Computed values

We ran LAK on ordered In$_{0.125}$Ga$_{0.75}$Al$_{0.125}$N (Cm, No. 8) and found that its electron band mass is 0.21 m0.
When Cs$_{2}$NaBr$_{3}$ (P$\bar{3}$m1, No. 164) is calculated with DFT (PBE), the electron band mass is 0.36 m0.
When BiScAl$_{2}$O$_{6}$ (I$\bar{4}$2m, No. 121) (at a pressure of 4 GPa) is calculated with DFT (LDA), the electron band mass is 0.28 m0.
When HfNbNO3 (P21) (-1% biaxial strain in the (001) plane) is calculated with DFT (PBEsol), the electron band mass is 1.21 m0.
We ran PBE+D3(BJ) on BiPF$_{10}$ (P$\bar{1}$, No. 2) and found that its electron band mass is 1.69 m0.
We ran GLLB-SC on ZnSiN$_{2}$ (R$\bar{3}$m, No. 166) and found that its electron band mass is 0.45 m0.
When ordered Sn$_{0.5}$Ge$_{0.5}$O$_{2}$ (F$\bar{4}$3m, No. 216) is calculated with PBEsol+U, the electron band mass is 0.28 m0.
We ran DFT (PBE) on CdHgSTe (P2) (+1.5% biaxial strain in the (100) plane) and found that its electron band mass is 0.19 m0.